Computed values

C<sub>2</sub>N<sub>4</sub>PbSr (space group #26); r²SCAN; magnetic moment per atom 0.00 Bohr magnetons per atom
CaIn<sub>4</sub>Ir (space group #51); r²SCAN; magnetic moment per atom 0.00 Bohr magnetons per atom